First-principles data

Al2B3As3Sb2 in Imm2 was studied in rev-vdW-DF2 (remark: doubtful: it includes the strain energy of another functional's geometry), where its heat of formation equals 0.19 eV atom⁻¹.

Within DFT-PBEsol, Zr3Ta3NiGe2 in P-62m is found to have a heat of formation of -0.36 eV atom⁻¹.

Within DFT-r2SCAN, Rb4IrO4 in I4/m (remark: not the ground state) is found to have a heat of formation of -1.34 eV atom⁻¹.

Fr3CuAg2Sb2 in C2/m was studied in N12, where its heat of formation equals -0.16 eV atom⁻¹.

Sr2GeNAs in P21/m was studied in DFT-HSE06, where its heat of formation equals -0.78 eV atom⁻¹.

YAu4 in C2/m was studied in r2SCAN+SOC (remark: doubtful: it includes the strain energy of another functional's geometry), where its heat of formation equals -0.63 eV atom⁻¹.

U3WN8 in Pm-3m was studied in DFT-PBEsol, where its heat of formation equals -0.96 eV atom⁻¹.

Within r2SCAN+D3(BJ), a sheet of MgI2 in P3m1 (1 layer) is found to have a heat of formation of -1.42 eV atom⁻¹.

Within SevenNet-l3i5 (machine-learned potential), NbPdTe2 in P21/c (remark: doubtful: it includes the strain energy of another functional's geometry) is found to have a heat of formation of -0.45 eV atom⁻¹.

KLiRhF6 in P312 was studied in GAM (remark: doubtful: it includes the strain energy of another functional's geometry), where its heat of formation equals -2.20 eV atom⁻¹.

BaAgCuSb2 in P4/nmm was studied in DFT-r2SCAN, where its heat of formation equals -0.58 eV atom⁻¹.

Within rVV10, HfV2SnS8 in Pm is found to have a heat of formation of -0.98 eV atom⁻¹.

Nb3WMo2 in Cm was studied in PET-OMat-S (machine-learned potential), where its heat of formation equals -0.08 eV atom⁻¹.

Zr2CrWTa4C8 in P-1 was studied in r2SCAN+rVV10 (remark: doubtful: it includes the strain energy of another functional's geometry), where its heat of formation equals -0.63 eV atom⁻¹.

Within vdW-DF3-opt2, ordered MgHf0.5Zr1.5N3 in C2/m (remark: doubtful: it includes the strain energy of another functional's geometry) is found to have a heat of formation of -1.74 eV atom⁻¹.

Within DFT (LDA), ZrPt2Se4Te2 in Cm (remark: doubtful: it includes the strain energy of another functional's geometry) is found to have a heat of formation of -0.62 eV atom⁻¹.